Relaxed structures from a DFT study of interstitial O in amorphous Ga-Zn oxide (Ga:Zn = 1:1)

They can include metastable forms and reference structures, such as a clean host or a free molecule. Learned potentials proposed many of the starting structures, and made any amorphous part.

A periodic cell (Ga36O91Zn36), relaxed in r2SCAN:
163
Lattice="12.6413 0 0 0 12.6413 0 0 0 12.6413" pbc="T T T"
Zn 2.719 6.35 0.048
O 11.278 1.415 0.067
O 7.945 12.016 0.149
O 5.619 9.811 0.349
Ga 10.419 2.946 0.381
O 3.895 2.602 0.537
Zn 8.88 7.863 0.499
O 11.442 4.479 0.699
Ga 4.211 10.944 0.876
O 8.896 5.577 1.027
O 6.316 4.424 1.088
Ga 11.519 9.341 1.077
Zn 7.609 0.977 1.224
Zn 12.224 0.31 1.265
O 2.349 7.646 1.348
O 11.05 11.214 1.318
Zn 2.63 1.218 1.364
O 10.796 7.627 1.5
O 1.334 12.37 1.487
Zn 6.275 8.249 1.614
Zn 7.232 10.849 1.574
O 9.063 2.752 1.659
Ga 5.265 3.025 1.678
O 8.046 9.073 1.846
Ga 10.812 5.848 1.933
Ga 7.935 4.317 2.027
O 5.511 11.73 2.077
O 1.528 2.614 2.414
O 0.328 9.433 2.375
O 6.611 2.028 2.532
O 3.293 10.39 2.537
Ga 1.514 10.897 2.52
O 12.614 5.792 2.705
O 8.413 12.175 2.748
Zn 3.481 8.372 2.796
Ga 10.202 11.79 2.912
Ga 0.71 4.144 2.99
O 11.283 0.669 3.1
O 3.586 0.967 3.123
Zn 0.791 7.549 3.065
Zn 10.137 2.27 3.218
O 5.309 7.886 3.161
O 4.424 3.573 3.309
O 9.891 4.945 3.331
O 7.165 4.816 3.626
Zn 8.96 8.984 3.554
Ga 4.631 12.208 3.593
Ga 2.843 2.581 3.807
O 11.919 3.21 3.939
O 10.408 10.277 3.869
O 2.437 7.469 4.237
Ga 7.019 1.747 4.27
O 2.038 4.331 4.325
O 0.95 11.426 4.263
Zn 12.187 10.071 4.429
Zn 7.645 11.469 4.423
Zn 12.56 1.379 4.532
Ga 5.626 4.317 4.523
O 9.634 7.478 4.48
O 7.315 9.642 4.503
O 8.838 1.787 4.569
Zn 8.434 5.935 4.56
O 6.167 0.118 4.748
Ga 11.018 4.6 4.727
Ga 6.128 8.308 4.771
Ga 2.926 5.823 4.925
O -0.001 8.341 5.059
O 1.889 1.545 5.202
O 3.83 11.677 5.276
O 4.677 5.569 5.445
Ga 2.059 12.281 5.439
O 6.213 2.837 5.515
O 11.803 5.938 5.603
O 7.141 6.978 5.662
Ga 10.98 7.676 5.677
O 8.991 11.772 5.768
Ga 9.621 0.858 5.967
O 11.438 0.942 6.072
O 8.58 4.494 6.122
O 9.969 3.936 6.2
Zn 1.643 8.196 6.151
O 4.962 8.427 6.174
Zn 5.266 0.05 6.437
O 2.179 6.175 6.618
Zn 4.151 10.043 6.588
O 10.801 9.4 6.74
Zn 7.519 2.979 6.991
Zn 5.409 6.687 7.014
O 2.327 9.753 7.043
Ga 9.256 10.448 6.99
Zn 0.337 5.896 7.101
Zn 2.515 1.906 7.215
O 9.921 6.891 7.226
Ga 8.16 7.443 7.166
O 1.427 12.446 7.168
O 8.679 1.486 7.403
O 3.551 3.546 7.417
O 7.953 9.224 7.535
Zn 12.344 1.051 7.731
Ga 10.266 5.149 7.658
O 4.314 0.973 7.807
O 5.35 11.081 7.841
Ga 3.022 5.159 7.971
O 11.953 4.576 8.064
O 0.319 7.625 8.071
O 7.051 6.506 8.299
Ga 11.777 9.014 8.285
Ga 1.677 10.968 8.258
O 1.05 2.186 8.424
O 9.339 11.446 8.522
O 6.596 3.427 8.629
O 4.279 6.309 8.586
Zn 4.791 2.782 8.72
Zn 6.471 9.688 8.729
Ga 9.265 0.591 8.925
O 9.249 4.516 9.019
O 0.119 10.419 8.977
Ga 4.483 12.224 9.057
O 10.954 1.414 9.218
Ga 0.538 3.719 9.18
Ga 7.419 4.966 9.158
O 1.75 5.096 9.314
O 2.864 11.527 9.605
O 10.662 8.791 9.7
Zn 1.002 6.934 9.789
Zn 10.428 3.208 9.873
O 5.326 8.546 10.037
Zn 9.406 10.231 10.098
Ga 4.115 7.158 10.206
O 8.192 1.041 10.29
O 5.41 0.031 10.522
O 4.065 2.579 10.5
O 7.432 10.169 10.483
O 12.21 3.547 10.728
O 2.447 7.651 10.846
Zn 11.677 0.715 10.931
Zn 12.272 10.674 10.877
O 10.59 11.67 10.904
O 7.257 4.799 11.006
Zn 7.199 12.166 11.011
Zn 7.516 2.662 11.082
O 12.293 6.522 11.152
Ga 11.017 7.912 11.298
O 0.663 12.322 11.258
O 9.473 6.877 11.375
Ga 2.372 11.823 11.445
Ga 6.343 9.004 11.494
O 9.414 3.47 11.568
Zn 3.262 3.864 11.636
O 4.28 5.813 11.573
Ga 4.778 1.391 11.76
Ga 8.904 5.263 11.809
Ga 12.634 4.889 11.944
O 12.539 9.132 12.09
Zn 6.032 5.687 12.322
O 10.01 9.303 12.334
O 1.741 4.727 12.423
Zn 1.778 8.751 12.425
O 2.834 10.316 12.375
O 6.431 1.86 12.459
O 6.825 7.49 12.505
Zn 9.692 11.317 12.546
O 3.65 0.052 12.554

A periodic cell (Ga36O91Zn36), relaxed in HSE06:
163
Lattice="12.6413 0 0 0 12.6413 0 0 0 12.6413" pbc="T T T"
Zn 2.705 6.347 0.012
O 11.293 1.433 0.076
O 7.947 12.012 0.158
Ga 10.416 2.952 0.376
O 5.62 9.812 0.355
O 3.909 2.594 0.547
Zn 8.891 7.859 0.502
O 11.436 4.483 0.684
Ga 4.204 10.932 0.881
O 8.896 5.574 1.019
O 6.321 4.413 1.085
Ga 11.521 9.34 1.072
Zn 7.597 0.975 1.222
Zn 12.215 0.313 1.288
O 2.332 7.628 1.337
O 11.047 11.211 1.332
Zn 2.632 1.208 1.369
O 10.814 7.619 1.491
O 1.328 12.364 1.487
Zn 6.291 8.256 1.615
Zn 7.228 10.85 1.583
O 9.07 2.765 1.662
Ga 5.266 3.03 1.691
O 8.057 9.072 1.846
Ga 10.818 5.845 1.924
Ga 7.938 4.324 2.02
O 5.492 11.709 2.096
O 1.53 2.619 2.417
O 0.322 9.432 2.373
O 6.604 2.02 2.537
O 3.271 10.351 2.504
Ga 1.514 10.893 2.517
O 12.614 5.774 2.701
Zn 3.485 8.356 2.788
O 8.413 12.169 2.757
Ga 10.199 11.79 2.919
Ga 0.709 4.135 3.003
Zn 0.825 7.528 2.988
O 11.275 0.667 3.109
O 3.591 0.976 3.128
Zn 10.131 2.269 3.225
O 5.312 7.873 3.151
O 4.426 3.573 3.314
O 9.897 4.96 3.325
O 7.163 4.818 3.614
Zn 8.957 8.998 3.567
Ga 4.658 12.247 3.608
Ga 2.84 2.584 3.803
O 11.912 3.219 3.948
O 10.406 10.291 3.885
O 2.427 7.453 4.219
Ga 7.025 1.759 4.273
O 2.044 4.328 4.32
O 0.967 11.417 4.258
Zn 12.197 10.057 4.406
Zn 7.651 11.476 4.441
Ga 5.628 4.324 4.518
O 9.624 7.486 4.492
O 7.286 9.653 4.472
Zn 12.549 1.392 4.552
O 8.838 1.775 4.575
Zn 8.426 5.939 4.562
Ga 11.017 4.619 4.721
O 6.174 0.135 4.76
Ga 6.121 8.31 4.759
Ga 2.921 5.821 4.922
O 12.63 8.353 5.09
O 1.892 1.542 5.198
O 3.836 11.686 5.266
O 4.67 5.566 5.437
Ga 2.064 12.282 5.431
O 6.226 2.854 5.508
O 11.792 5.946 5.61
O 7.136 6.993 5.656
Ga 10.973 7.683 5.68
O 8.984 11.768 5.794
Ga 9.618 0.85 5.975
O 11.43 0.939 6.082
O 8.583 4.484 6.105
Zn 1.642 8.2 6.135
O 9.951 3.971 6.185
O 4.955 8.431 6.153
Zn 5.263 0.032 6.45
O 2.174 6.172 6.608
Zn 4.152 10.04 6.594
O 10.783 9.391 6.765
Zn 7.523 2.979 6.997
Zn 5.401 6.697 7.004
O 2.332 9.748 7.046
Ga 9.254 10.444 7.01
Zn 0.33 5.91 7.105
Zn 2.517 1.913 7.216
O 9.905 6.888 7.223
Ga 8.151 7.445 7.161
O 1.431 12.438 7.156
O 8.687 1.485 7.408
O 3.55 3.554 7.437
O 7.943 9.225 7.533
Zn 12.34 1.042 7.74
Ga 10.268 5.156 7.654
O 4.316 0.973 7.813
O 5.343 11.083 7.848
Ga 3.018 5.17 7.964
O 11.946 4.576 8.055
O 0.312 7.624 8.089
Ga 1.679 10.966 8.249
O 7.046 6.5 8.286
Ga 11.778 9.011 8.29
O 1.041 2.195 8.407
O 9.334 11.445 8.534
O 6.6 3.435 8.632
O 4.264 6.325 8.579
Zn 4.793 2.784 8.729
Zn 6.475 9.695 8.744
Ga 9.265 0.588 8.93
O 9.247 4.517 9.006
O 0.123 10.418 8.964
Ga 4.478 12.229 9.061
O 10.95 1.406 9.23
Ga 0.533 3.724 9.165
Ga 7.424 4.972 9.153
O 1.736 5.101 9.289
O 2.862 11.531 9.596
O 10.679 8.798 9.716
Zn 1.004 6.931 9.798
Zn 10.43 3.213 9.867
O 5.329 8.54 10.05
Zn 9.41 10.227 10.104
Ga 4.122 7.154 10.206
O 8.183 1.038 10.28
O 5.401 0.019 10.528
O 4.072 2.569 10.512
O 7.431 10.166 10.495
O 12.211 3.558 10.712
Zn 11.679 0.707 10.948
O 2.458 7.636 10.86
Zn 12.27 10.673 10.864
O 10.586 11.666 10.916
O 7.271 4.809 10.999
Zn 7.195 12.172 11.022
Zn 7.518 2.662 11.077
O 12.303 6.526 11.17
O 0.672 12.314 11.243
Ga 11.026 7.91 11.307
O 9.491 6.872 11.38
Ga 2.378 11.822 11.437
Ga 6.341 9.005 11.502
O 9.416 3.473 11.564
O 4.291 5.811 11.57
Zn 3.277 3.852 11.658
Ga 4.779 1.382 11.765
Ga 8.91 5.264 11.805
Ga 12.633 4.884 11.938
O 12.542 9.138 12.092
Zn 6.043 5.686 12.318
O 10.021 9.299 12.342
O 6.436 1.849 12.447
O 1.737 4.716 12.41
Zn 1.784 8.762 12.424
O 2.85 10.316 12.351
O 6.829 7.493 12.504
O 3.646 0.048 12.554
Zn 9.695 11.309 12.558

A periodic cell (Ga36O91Zn36, charge -1, net moment 1 μB), relaxed in r2SCAN:
163
Lattice="12.6413 0 0 0 12.6413 0 0 0 12.6413" pbc="T T T"
Zn 2.774 6.327 0.005
O 11.266 1.39 0.061
O 7.958 12.012 0.144
O 5.6 9.813 0.348
Ga 10.441 2.944 0.362
O 3.916 2.614 0.52
Zn 8.886 7.854 0.509
O 11.462 4.47 0.701
Ga 4.168 10.913 0.915
O 8.914 5.57 1.032
O 6.341 4.428 1.097
Ga 11.548 9.284 1.072
Zn 12.242 0.253 1.206
Zn 7.647 0.99 1.212
O 2.547 7.659 1.256
O 11.072 11.159 1.307
Zn 2.627 1.196 1.382
O 10.77 7.604 1.511
O 9.053 2.731 1.614
Zn 6.258 8.258 1.617
Zn 7.221 10.857 1.573
O 1.318 12.348 1.646
Ga 5.279 3.027 1.672
O 8.04 9.078 1.841
Ga 7.964 4.322 2.047
Ga 10.823 5.826 1.97
O 5.487 11.694 2.094
O 1.599 2.663 2.349
O 0.38 9.327 2.292
O 6.608 2.009 2.524
O 3.25 10.392 2.587
Ga 1.431 10.823 2.629
O 0.008 5.82 2.658
O 8.448 12.15 2.727
Zn 3.463 8.36 2.812
Ga 0.724 4.159 2.947
Ga 10.237 11.732 2.906
O 11.29 0.617 3.076
O 3.627 0.994 3.121
Zn 10.134 2.193 3.141
Zn 0.666 7.587 3.236
O 5.313 7.923 3.185
O 4.434 3.593 3.298
O 9.902 4.866 3.34
O 7.175 4.809 3.642
Zn 8.96 8.986 3.55
Ga 4.617 12.202 3.604
Ga 2.848 2.595 3.787
O 11.957 3.143 3.798
O 10.436 10.239 3.883
Ga 6.999 1.76 4.27
O 2.034 4.327 4.314
O 2.403 7.479 4.256
O 9.614 7.432 4.412
O 0.883 11.307 4.4
Zn 7.678 11.509 4.419
Zn 12.555 1.355 4.492
O 8.825 1.798 4.513
Ga 5.618 4.337 4.523
O 7.34 9.679 4.512
Zn 8.438 5.879 4.633
O 6.163 0.122 4.751
Ga 10.984 4.376 4.763
Ga 6.144 8.355 4.782
Ga 2.898 5.827 4.926
Zn 11.995 10.185 4.968
O 12.585 8.322 5.1
O 1.864 1.522 5.155
O 3.817 11.69 5.287
O 4.657 5.586 5.444
Ga 2.038 12.274 5.45
O 6.225 2.866 5.514
O 11.814 5.809 5.498
Ga 10.975 7.502 5.588
O 7.147 7.031 5.682
O 9.006 11.848 5.765
O 11.45 0.816 6.034
Ga 9.625 0.968 5.957
O 10.356 3.501 6.247
Zn 1.607 8.175 6.235
O 4.974 8.464 6.186
O 8.538 4.742 6.312
Zn 5.277 0.055 6.447
O 2.114 6.146 6.61
Zn 4.129 10.06 6.591
O 10.886 9.611 6.715
Zn 7.577 3.123 6.949
Zn 5.452 6.71 7.002
O 2.301 9.783 7.046
Ga 9.261 10.537 6.998
Zn 0.243 5.897 7.094
Zn 2.493 1.876 7.235
O 10.004 6.912 7.176
Ga 8.225 7.458 7.168
O 1.473 12.498 7.196
O 8.608 1.519 7.375
O 3.525 3.524 7.407
Ga 10.117 4.994 7.464
O 8.018 9.25 7.537
Zn 12.266 1.137 7.696
O 4.329 0.971 7.821
Ga 3.009 5.151 7.941
O 5.35 11.078 7.854
O 0.341 7.671 8.029
O 11.846 4.734 8.193
O 7.088 6.583 8.332
Ga 11.781 9.047 8.262
Ga 1.675 11.003 8.274
O 0.975 2.264 8.35
O 4.275 6.313 8.53
O 9.269 11.508 8.548
O 6.57 3.502 8.579
Zn 4.804 2.795 8.699
Zn 6.497 9.675 8.716
Ga 9.204 0.663 8.904
O 9.232 4.543 9.019
O 0.13 10.435 9.003
Ga 4.494 12.227 9.074
O 10.91 1.451 9.21
Ga 0.484 3.786 9.151
Ga 7.423 5.006 9.155
O 1.753 5.106 9.3
O 2.856 11.563 9.622
O 10.645 8.797 9.656
Zn 10.45 3.296 9.848
Zn 0.999 6.941 9.763
O 5.332 8.542 10.021
Zn 9.404 10.25 10.081
Ga 4.122 7.147 10.162
O 8.143 1.069 10.286
O 4.067 2.545 10.479
O 7.43 10.164 10.487
O 5.392 12.632 10.568
O 12.23 3.53 10.74
O 2.46 7.655 10.8
Zn 11.643 0.716 10.906
Zn 12.284 10.673 10.908
O 10.598 11.654 10.912
O 7.262 4.798 11.009
Zn 7.202 12.166 11.014
Zn 7.515 2.693 11.102
O 12.289 6.517 11.126
Ga 11.008 7.905 11.255
O 0.644 12.338 11.339
O 9.463 6.879 11.37
O 4.31 5.777 11.5
Ga 6.327 9.003 11.494
Ga 2.366 11.836 11.457
O 9.431 3.478 11.56
Zn 3.267 3.844 11.606
Ga 4.774 1.387 11.775
Ga 8.911 5.263 11.81
Ga 0.003 4.895 11.938
O 12.552 9.1 12.06
Zn 6.033 5.683 12.325
O 10.023 9.278 12.317
O 1.758 4.731 12.389
Zn 1.797 8.73 12.434
O 2.821 10.325 12.373
O 6.436 1.855 12.463
O 6.812 7.491 12.511
O 3.615 0.07 12.584
Zn 9.694 11.272 12.554

A periodic cell (Ga36O91Zn36, charge -1, net moment 1 μB), relaxed in HSE06:
163
Lattice="12.6413 0 0 0 12.6413 0 0 0 12.6413" pbc="T T T"
O 11.286 1.412 0.075
O 7.959 12.011 0.153
Ga 10.439 2.953 0.359
O 5.601 9.815 0.351
O 3.931 2.609 0.531
Zn 8.896 7.852 0.509
O 11.459 4.478 0.686
Ga 4.161 10.901 0.921
O 8.914 5.565 1.019
O 6.34 4.424 1.096
Ga 11.552 9.284 1.068
Zn 12.225 0.26 1.243
Zn 7.633 0.995 1.206
O 2.534 7.648 1.238
O 11.062 11.156 1.323
Zn 2.627 1.188 1.386
O 10.78 7.6 1.506
O 9.061 2.743 1.619
Zn 6.27 8.265 1.617
Zn 7.216 10.859 1.579
O 1.311 12.342 1.638
Ga 5.277 3.037 1.688
O 8.047 9.078 1.838
Ga 7.965 4.33 2.037
Ga 10.829 5.825 1.959
O 5.468 11.68 2.107
O 0.363 9.333 2.304
O 1.597 2.669 2.353
O 6.599 2.005 2.526
O 3.231 10.361 2.56
Ga 1.432 10.82 2.621
O 0.003 5.806 2.665
O 8.439 12.143 2.737
Zn 3.456 8.335 2.795
Ga 10.224 11.736 2.911
Ga 0.722 4.154 2.96
O 11.277 0.619 3.089
O 3.623 0.999 3.127
Zn 10.126 2.2 3.156
Zn 0.657 7.581 3.241
O 5.31 7.907 3.172
O 4.438 3.589 3.31
O 9.906 4.887 3.332
O 7.178 4.809 3.632
Zn 8.95 8.996 3.561
Ga 4.636 12.233 3.613
Ga 2.844 2.597 3.784
O 11.95 3.155 3.812
O 10.42 10.259 3.904
O 2.398 7.462 4.246
Ga 7.003 1.767 4.269
O 2.038 4.324 4.311
O 9.606 7.448 4.434
O 0.898 11.309 4.392
Zn 7.675 11.509 4.436
Zn 12.542 1.371 4.516
O 8.823 1.776 4.52
Ga 5.626 4.341 4.523
O 7.303 9.685 4.479
Zn 8.433 5.887 4.63
O 6.163 0.137 4.758
Ga 10.984 4.41 4.754
Ga 6.129 8.35 4.767
Ga 2.897 5.823 4.924
Zn 12.008 10.178 4.934
O 12.583 8.324 5.105
O 1.867 1.522 5.155
O 3.821 11.696 5.277
O 4.653 5.579 5.438
Ga 2.043 12.277 5.445
O 6.246 2.878 5.507
O 11.801 5.832 5.509
Ga 10.965 7.525 5.607
O 7.14 7.043 5.673
O 8.99 11.834 5.792
O 11.439 0.824 6.046
Ga 9.619 0.945 5.962
O 10.321 3.545 6.223
Zn 1.607 8.171 6.234
O 4.964 8.464 6.168
O 8.532 4.753 6.318
Zn 5.274 0.038 6.456
O 2.112 6.139 6.603
Zn 4.128 10.057 6.593
O 10.879 9.584 6.72
Zn 7.591 3.115 6.956
Zn 5.443 6.717 6.993
O 2.305 9.778 7.049
Ga 9.268 10.521 7.011
Zn 0.238 5.898 7.098
Zn 2.497 1.886 7.235
O 9.99 6.916 7.183
Ga 8.212 7.455 7.16
O 1.473 12.486 7.187
O 8.63 1.512 7.385
O 3.53 3.532 7.425
Ga 10.115 5.01 7.466
O 8.012 9.245 7.534
Zn 12.266 1.119 7.713
O 4.329 0.97 7.824
Ga 3.007 5.158 7.937
O 5.345 11.079 7.857
O 0.339 7.668 8.031
O 11.841 4.718 8.179
O 0.972 2.269 8.335
O 7.081 6.575 8.32
Ga 11.785 9.042 8.265
Ga 1.679 10.999 8.269
O 4.263 6.324 8.526
O 6.583 3.497 8.589
O 9.293 11.496 8.552
Zn 4.81 2.795 8.707
Zn 6.502 9.682 8.728
Ga 9.218 0.648 8.909
O 9.234 4.546 9.014
O 0.135 10.431 8.99
Ga 0.482 3.784 9.139
Ga 7.429 5.008 9.148
Ga 4.491 12.231 9.074
O 10.914 1.441 9.224
O 1.74 5.11 9.276
O 2.858 11.561 9.612
O 10.665 8.799 9.668
Zn 10.453 3.296 9.841
Zn 1.004 6.937 9.765
O 5.337 8.537 10.031
Zn 9.411 10.242 10.089
Ga 4.129 7.146 10.161
O 8.144 1.059 10.273
O 4.076 2.541 10.489
O 7.431 10.163 10.495
O 5.385 12.627 10.567
O 12.233 3.54 10.726
O 2.47 7.647 10.798
Zn 11.649 0.711 10.929
Zn 12.283 10.672 10.895
O 10.594 11.654 10.926
O 7.274 4.806 11.001
Zn 7.197 12.173 11.026
Zn 7.52 2.689 11.083
O 12.3 6.521 11.134
Ga 11.018 7.903 11.263
O 0.657 12.329 11.308
O 9.482 6.873 11.373
Ga 2.375 11.838 11.447
O 4.321 5.779 11.496
Ga 6.327 9.005 11.5
O 9.434 3.479 11.557
Zn 3.282 3.835 11.626
Ga 4.777 1.382 11.778
Ga 8.917 5.263 11.802
Ga 0.006 4.893 11.929
O 12.554 9.106 12.064
Zn 6.045 5.683 12.316
O 10.033 9.274 12.32
O 6.444 1.847 12.443
O 1.757 4.724 12.376
Zn 1.807 8.74 12.426
O 2.835 10.33 12.355
O 6.816 7.495 12.508
O 3.611 0.074 12.579
Zn 2.768 6.324 12.62
Zn 9.695 11.266 12.565

A periodic cell (Ga36O91Zn36, charge -1, net moment 1 μB), relaxed in HSE06:
163
Lattice="12.6413 0 0 0 12.6413 0 0 0 12.6413" pbc="T T T"
O 11.349 1.467 0.12
O 7.969 12.056 0.178
O 11.24 4.844 0.333
O 5.632 9.849 0.371
Ga 10.553 3.046 0.49
Zn 8.891 7.851 0.507
O 3.874 2.631 0.567
Ga 4.184 10.923 0.93
O 8.811 5.638 1.049
Ga 11.584 9.294 1.091
Zn 7.605 1.057 1.197
O 6.256 4.456 1.155
O 2.624 7.691 1.155
Zn 12.246 0.293 1.304
O 11.092 11.171 1.358
Zn 2.623 1.201 1.452
O 8.911 2.72 1.507
O 10.775 7.656 1.596
Zn 6.298 8.266 1.625
Zn 7.232 10.88 1.572
Ga 5.216 3.05 1.741
O 1.329 12.341 1.675
Ga 10.898 5.87 1.919
O 8.066 9.105 1.851
Ga 7.923 4.332 2.014
O 5.498 11.7 2.136
O 11.463 3.145 2.273
O 0.397 9.314 2.336
O 6.549 2.009 2.585
O 1.502 2.593 2.564
O 3.276 10.376 2.574
Ga 1.468 10.803 2.635
O 12.627 5.742 2.735
Zn 3.508 8.325 2.747
O 8.505 12.166 2.785
Zn 9.95 1.968 3.002
Ga 10.273 11.669 2.973
Ga 0.493 4.013 3.132
O 9.987 4.721 3.15
O 11.305 0.569 3.218
O 3.631 1.011 3.186
O 5.368 7.916 3.202
Zn 0.688 7.54 3.263
O 4.396 3.607 3.394
Zn 9.028 8.909 3.533
Ga 4.63 12.22 3.635
O 7.243 4.803 3.68
Ga 2.819 2.581 3.904
O 10.474 10.178 3.932
O 2.464 7.378 4.104
Ga 7.029 1.743 4.308
O 9.673 7.346 4.422
O 0.941 11.271 4.413
Zn 7.648 11.44 4.399
O 1.98 4.316 4.495
O 7.426 9.599 4.548
Zn 12.515 1.375 4.637
O 8.875 1.812 4.586
Ga 5.663 4.328 4.55
O 12.185 3.342 4.738
Zn 8.42 5.911 4.694
O 6.184 0.117 4.789
Ga 10.663 4.371 4.798
Ga 6.187 8.318 4.803
Ga 2.982 5.844 4.897
Zn 12.092 10.099 4.928
O 12.61 8.224 5.121
O 1.921 1.496 5.276
O 3.836 11.646 5.303
O 6.376 2.924 5.545
O 4.717 5.596 5.451
Ga 2.061 12.246 5.481
O 11.558 5.733 5.684
Ga 10.982 7.529 5.682
O 7.196 6.989 5.763
O 8.955 11.79 5.774
Ga 9.659 0.824 5.966
O 9.28 4.425 6.064
Zn 0.539 4.698 6.099
O 11.463 0.761 6.16
O 5.068 8.461 6.226
O 2.032 6.021 6.54
Zn 1.403 7.977 6.527
Zn 5.283 12.6 6.486
Zn 4.071 9.969 6.608
O 10.887 9.581 6.71
Zn 7.821 3.174 6.903
Zn 5.477 6.69 7.045
Ga 9.28 10.51 7.014
O 2.294 9.631 7.154
O 1.495 12.386 7.219
Zn 2.602 1.852 7.31
O 9.97 7.023 7.264
Ga 8.202 7.517 7.273
O 8.818 1.581 7.391
O 3.575 3.554 7.447
Ga 10.435 5.207 7.444
O 7.99 9.297 7.583
O 12.019 4.262 7.719
O 4.401 0.991 7.845
Zn 12.373 1.02 7.805
Ga 2.978 5.171 7.933
O 5.292 11.066 7.877
O 0.208 7.677 8.056
Ga 11.749 9.087 8.309
Ga 1.697 10.92 8.318
O 6.71 3.611 8.442
O 7.115 6.573 8.396
O 1.111 2.132 8.47
O 4.209 6.381 8.489
O 9.335 11.529 8.528
Zn 4.946 2.861 8.682
Zn 6.461 9.714 8.753
Ga 9.282 0.667 8.938
O 9.418 4.618 8.897
O 0.105 10.476 9.03
Ga 0.546 3.73 9.061
Ga 4.483 12.246 9.101
Ga 7.594 5.017 9.192
O 10.975 1.425 9.278
O 1.751 5.085 9.292
Zn 1.028 6.957 9.634
O 2.859 11.567 9.645
O 10.589 8.87 9.678
Zn 10.465 3.275 9.835
O 5.344 8.553 10.039
Zn 9.377 10.319 10.103
O 8.123 1.081 10.237
Ga 4.141 7.156 10.153
O 4.17 2.609 10.476
O 7.413 10.208 10.511
O 5.375 0.001 10.596
O 12.232 3.653 10.611
O 2.472 7.647 10.746
Zn 12.268 10.712 10.935
Zn 11.663 0.74 10.999
O 7.413 4.787 11.025
O 12.313 6.637 10.995
O 10.571 11.694 10.967
Zn 7.195 12.209 11.046
Zn 7.638 2.68 11.212
Ga 11.006 7.958 11.239
O 9.499 6.889 11.384
O 0.662 12.345 11.361
O 4.367 5.782 11.467
Ga 6.326 9.025 11.512
Ga 2.38 11.861 11.48
O 9.513 3.428 11.58
Zn 3.28 3.872 11.576
Ga 4.769 1.417 11.786
Ga 0.017 5.022 11.779
Ga 9.102 5.238 11.882
O 12.569 9.141 12.086
O 1.736 4.754 12.32
Zn 6.116 5.668 12.282
Zn 1.836 8.749 12.352
O 10.048 9.289 12.361
O 2.86 10.351 12.366
O 6.421 1.881 12.464
O 6.809 7.517 12.508
O 3.618 0.104 12.608
Zn 2.794 6.32 12.593
Zn 9.701 11.273 12.615
